DFT results

- lutetium hafnium oxide (Lu4Hf3O12) (space group #2), O vacancy defect, 2i site at (0.17, 0.43, 0.57), under the growth conditions most favorable for the defect: r²SCAN with HSE06 band edges (remark: further charges may be stable) defect formation energy at mid-gap -0.70 eV
- BS2 (space group #14), substitutional P impurity at the S site, Wyckoff position 4e at (0.39, 0.74, 0.78): r²SCAN+rVV10 with HSE06 band edges (1+/0) defect level above the top of the valence band 0.43 eV, (1+/0) defect level below the bottom of the conduction band 2.84 eV, (0/1-) defect level above the top of the valence band 2.04 eV, (0/1-) defect level below the bottom of the conduction band 1.22 eV
- lead uranium oxide (PbUO4) (space group #57), interstitial Pb: r²SCAN with HSE06 band edges (remark: further charges may be stable) PL band width W(300 K) for electron capture by the +4 state 0.48 eV
- Hf6C4As (space group #63), neutral C vacancy defect, 8f site at (0, 0.36, 0.04), C-rich conditions: r²SCAN formation enthalpy 2.67 eV
- β-Ga2O3, substitutional Ge impurity at the Ga site adjacent to interstitial O: HSE06 (2+/1+) defect level above the top of the valence band 0.85 eV, (2+/1+) defect level below the bottom of the conduction band 3.33 eV, (1+/1-) defect level above the top of the valence band 2.68 eV, (1+/1-) defect level below the bottom of the conduction band 1.50 eV
- SrY2S4 (space group Cmcm), La on Sr's site, in the growth that favours it most: r²SCAN+rVV10 with HSE06 band edges (remark: Its formation energy is below zero at every Fermi level, so either the crystal takes up this defect in bulk, or a competing phase that would limit it isn't listed) defect formation energy at mid-gap -1.35 eV
- bismuth gallium iridium sulfide (BiGaIr2S6) (space group #11), substitutional N impurity at the S site, Wyckoff position 2e at (0.05, 0.25, 0.8): DD-RSH-CAM (0/1-) defect level above the top of the valence band 0.29 eV, (0/1-) defect level below the bottom of the conduction band 1.47 eV
- Cu2HgIn2S5 (space group Cm), Sn on In's site, site 2a at 0.59 0 0.61: r²SCAN with HSE06 band edges (1+/0) defect level above the top of the valence band 0.74 eV, (1+/0) defect level below the bottom of the conduction band 0.01 eV
- Mg0.489Zn0.511Se (space group F-43m), random alloy: r²SCAN+rVV10 E_form -1.12 eV atom⁻¹
- corundum Al2O3, Mo_{i} diffusion, q=+2, unpaired electrons: 2: RPA+ on r²SCAN's orbitals (remark: 1 of the search's elastic bands or relaxations gave no result, which could hide a lower path; this method missed its lab check) migration barrier along [0 0 1] 3.54 eV
- zinc-blende SiC, substitutional Ca impurity at the Si site: HSE06 (remark: further charges may be stable) zero-phonon line for hole capture in charge state -1 1.28 eV, relaxation energy for hole capture in charge state -1 0.42 eV, ⟨ħω⟩ (h⁺ capture, initial q = -1) 56 meV, lower bound on the HR factor for hole capture at charge -1 7.5, ΔEb (classical, nonradiative hole capture, q = -1) 0.44 eV, vertical emission energy for radiative hole capture by the -1 state 0.86 eV
- MgGa2SiAs4 (space group I-42m), (001) surface, ending in half a plane of Ga over 2 As, from the bulk band edges: r²SCAN ionization energy 5.09 eV
- indium aluminum arsenide (In2AlAs3) (space group #119): r²SCAN+rVV10 E_form -0.43 eV atom⁻¹
- yttrium magnesium hafnium oxide (Y2MgHfO6) (space group #14), (010) slab, outermost layer a half layer of O, subsurface a half layer of O and YO, from the bulk band edges: r²SCAN CBM depth below vacuum 2.03 eV
- barium aluminum sulfide (BaAl4S7) (space group #31), (010) slab, outermost layer Ba (out of BaS3), subsurface 3 S (out of BaS3) and 2 Al, from the bulk band edges: r²SCAN CBM depth below vacuum 0.91 eV
- ScCo0.75Pt0.25Si (space group Pnma), random alloy: r²SCAN average sphere-integrated spin moment magnitude per Co atom 0.84 Bohr magnetons
- zinc-blende GaP, Co_{i} diffusion, q=+1, unpaired electrons: 2: RPA+ on r²SCAN's orbitals migration energy Em for 3D transport 0.64 eV
- NaCuZrS3 (space group Cmcm), Nb on Zr's site: HSE06 (1+/0) defect level above the top of the valence band 0.63 eV, (1+/0) defect level below the bottom of the conduction band 0.77 eV, (0/1-) defect level above the top of the valence band 1.14 eV, (0/1-) defect level below the bottom of the conduction band 0.27 eV
- CoNiAl2 intermetallic (space group #123), (100) slab, outermost layer a half layer of Al, subsurface CoNi: r²SCAN mean in-plane tensile surface stress 2.8 N/m
- Y6Mg5Bi (space group Immm), (100) surface, ending in Y6Mg5Bi over Y6Mg5Bi: r²SCAN E_vac − EF 3.69 eV
- zinc-blende AlAs, Be_{i} diffusion, q=+2: CCSD(T) embedded in RPA+ migration energy Em for 3D transport 1.04 eV
- SrAu3Al2 intermetallic (space group #62), neutral Al vacancy defect, Al-rich regime: r²SCAN (remark: ends as Au on Al's site beside a vacancy of Au) formation enthalpy 1.69 eV
- alpha-SnO, dilute substitutional N impurity at the O site: r²SCAN+rVV10 (remark: with a chemical potential of -2.93 eV for the replaced atom) E_sol relative to the pure solute element 0.31 eV
- Li4Ta3NbO12 (space group R3), interstitial H: r²SCAN with HSE06 band edges (1+/0) defect level above the top of the valence band 4.23 eV, (1+/0) defect level below the bottom of the conduction band 0.95 eV
- barium zinc platinum oxide (Ba3ZnPtO6) (space group #167), substitutional Li impurity at the Zn site: r²SCAN with HSE06 band edges (0/1-) defect level above the top of the valence band 1.00 eV, (0/1-) defect level below the bottom of the conduction band 3.31 eV
- lithium hafnium oxide (Li2HfO3) (space group #15), substitutional Mn impurity at the Hf site: r²SCAN with HSE06 band edges (remark: further charges may be stable) (1+/0) defect level above the top of the valence band 0.68 eV, (1+/0) defect level below the bottom of the conduction band 5.33 eV, (1-/2-) defect level above the top of the valence band 3.96 eV, (1-/2-) defect level below the bottom of the conduction band 2.06 eV
- rock-salt BaTe(110) surface, outermost layer a half layer of BaTe, subsurface BaTe: r²SCAN+rVV10 mean in-plane tensile surface stress 0.3 N/m
- α-quartz GeO2 (space group P3121), vacancy of Ge next to interstitial H: PBE0 (remark: v_Ge–H_i can rearrange into a lower defect) (0/1-) defect level above the top of the valence band 3.43 eV
- manganese iron silicide (Mn3Fe2Si3) (space group #193), (10-11) slab, outermost layer Mn, subsurface FeSi: r²SCAN specific surface energy 1.98 J/m²
- SrAl2(PO4)2F2 (space group #19), neutral O vacancy defect, under O-rich growth conditions, 4a site at x = 0.21, y = 0.53, z = 0.95: r²SCAN formation enthalpy 5.13 eV
- C49 HfGe2(021) surface, outermost layer Ge, subsurface Ge and Hf: r²SCAN specific surface energy 1.04 J/m²
- lutetium copper silicide (LuCuSi) (space group #194), (0001) slab, outermost layer Lu, subsurface CuSi: r²SCAN E_vac − EF 3.40 eV